formula; symmetry; case; method; remark; result
yttrium beryllium vanadium oxide (YBeVO4); No. 62; -; r²SCAN; -; "maximum local magnetic moment 1.51 Bohr magnetons; saturation magnetization 0.00 T; ferromagnetic stabilization energy relative to the lowest competing magnetic order -7 meV per magnetic atom"
cesium strontium vanadium oxide (Cs2SrVO4); No. 11; -; r2SCAN+U; -; "density 4.56 g/cm^3; decomposition energy (negative if stable) 50 meV atom⁻¹"
cesium bismuth telluride (Cs3BiTe3); No. 198; temperature: 300; Boltzmann equation in PET-MAD, on a structure that the potential relaxed and DFT didn't; -; "ratio of coherences' conductivity κ_C to total lattice thermal conductivity at 300 K (Boltzmann equation, machine-learned force field) 47.87 %; four-phonon scattering rate normalized to the total rate for heat-carrying phonons at 300 K (BTE with MLP force constants) 12.2 %; phonon MFP at 50% of cumulative κ_L at 300 K from the Boltzmann transport equation with an MLIP 7.7 nm; lattice thermal conductivity along the a axis at 300 K from the Boltzmann transport equation with a machine learning interatomic potential 0.15 W/m·K; b-axis lattice thermal conductivity at 300 K (machine-learned interatomic potential, phonon BTE) 0.15 W/m·K; lattice contribution to the c-axis thermal conductivity at 300 K from Boltzmann transport theory with a machine learning potential (MLP) 0.15 W/m·K"
Cs8HgIn10; P4/nnc; -; r²SCAN; -; "shear modulus of elasticity 7 GPa; Young's modulus 16 GPa"
B8Hf3NTi2; No. 187; -; r²SCAN; -; electron-phonon resistivity at 300 K 11.4 uOhm cm
GeO25Ta8Te; No. 82; -; HSE06; -; calculated bandgap energy 3.62 eV
Ag2CdSiTe4; No. 82; temperature: 600, bands: hse06, carriers: holes, doping: 19; perturbation theory (r2SCAN); -; high-frequency dielectric constant used as input to AMSET 9.0
AlGeSi4Y3; No. 109; -; r²SCAN; -; V/N 20.0 Å^3/atom
cobalt palladium oxide (Co3Pd2O9); No. 2; -; r²SCAN; -; "maximum local magnetic moment 0.54 Bohr magnetons; saturation magnetization 0.00 T; ferromagnetic stabilization energy relative to the lowest competing magnetic order -5 meV per magnetic atom"
AsCMgPa; No. 129; -; r²SCAN; -; "density 7.46 g/cm^3; decomposition energy (negative if stable) 81 meV atom⁻¹; atomisation energy per atom 5.32 eV per atom"
(20-1)-oriented AlB2CoO6 surface; No. 14; no spin; r²SCAN; -; surface energy 1.57 J m⁻²
CaF2H3La; No. 115; -; PBEsol; -; V/N 11.9 Å^3/atom
PbSnS3; Pnma; -; r2SCAN+rVV10; -; B_0 37 GPa
FH2NZn; No. 107; -; a symmetry test for piezoelectricity; -; "maximum thickness-mode coupling k_t² for longitudinal bulk acoustic waves 0.0 %; maximum longitudinal piezoelectric coefficient d_33 0.0 pC/N; abs(d_33) 0.0 pC/N; maximum longitudinal piezoelectric stress coefficient 0.00 C m⁻²; largest transverse piezoelectric stress coefficient e31,f of a film clamped in plane 0.00 C m⁻²; maximum longitudinal piezoelectric voltage coefficient 0.0 mV m/N"
Tl3GeTe3; R-3; -; HSE06; -; calculated bandgap energy 1.01 eV
Ag3PTe4; No. 31; -; HSE06; -; calculated bandgap energy 0.74 eV
magnesium titanium oxide (Mg2Ti3O8); No. 31; -; DD-r2SCANH; -; DD-r²SCANH direct–fundamental gap difference E_g,dir − E_g 0.26 eV
aluminum iridium selenide (AlIrSe3); No. 148; -; r2SCAN+rVV10; -; "shear modulus of elasticity 51 GPa; Young's modulus 132 GPa"
NaO6TaTe; No. 74; -; r²SCAN; -; "shear modulus of elasticity 93.5 GPa; Young's modulus 225 GPa"
rubidium silver hydride (RbAgH3); No. 139; (301) facet; r2SCAN+rVV10; -; surface energy 0.38 J m⁻²
cesium barium phosphide (CsBaP); No. 129; -; r2SCAN+rVV10; -; "shear modulus of elasticity 6.3 GPa; Young's modulus 16.7 GPa"
In3S3Se; No. 160; wavelength: 555, thickness: 200; PBEsol; -; "CIELAB yellow-blue coordinate b* -9; CIELAB chroma C*_ab 9; α_sol (flat surface) 62 %; daylight transmittance at a film thickness of 200 nm 5 %; energy width of the hyperbolic regime 0.82 eV; ΔR between polarizations at 555 nm 1 points"
cesium cobalt titanium oxide (Cs4CoTiO6); No. 12; temperature: 300; Boltzmann equation in r2SCAN+U; without scattering by spins; "average κ_lat (r2SCAN+U, 300 K) 0.90 W/m·K; smallest principal value of the lattice thermal conductivity tensor at 300 K from the Boltzmann transport equation with r²SCAN+U 0.61 W/m·K; lattice thermal conductivity anisotropy κ_max/κ_min at 300 K (r2SCAN+U, BTE) 2.32"
Ti2WRe5 intermetallic; No. 166; -; r²SCAN; -; enthalpy of formation -0.34 eV per atom
AsAu3S3; No. 164; -; r2SCAN+rVV10; -; largest principal value of the r2SCAN BTE lattice thermal conductivity tensor at 300 K 1.19 W/m·K
Ta2CrCo20B6; Fm-3m; -; r²SCAN; -; "shear modulus of elasticity 131 GPa; Young's modulus 331 GPa"
AlPSi; No. 156; -; r2SCAN+rVV10; -; "hole effective mass in the heaviest direction 3.90 m₀; splitting between the top two valence bands at the VBM 0.00 eV; smallest energy separation to the next band among states near the valence band maximum 0.00 eV; energy separation between the VBM and the opposite-spin valence band edge 0.00 eV"
FO4PSn; No. 62; -; BSE on r2SCAN; -; "oxygen K-edge XANES linear dichroic signal 2.17 Mb; redshift of the first oxygen K-edge peak from the conduction band onset by the Bethe-Salpeter equation 1.5 eV"
Ta3O5F4; P21; -; r²SCAN; -; net spin moment 0.00 μB/atom
Na2N; P4/nmm; -; rev-vdW-DF2; -; "density 1.37 g/cm^3; electronic density of states at the Fermi level N(E_F) 0.424 per eV per atom"
SrSn3; R-3m; -; r²SCAN; -; enthalpy of formation -0.42 eV per atom
InGaS2; R3m; -; HSE06; -; "calculated smallest direct gap 2.39 eV; density 3.83 g/cm^3; decomposition energy (negative if stable) 36 meV atom⁻¹"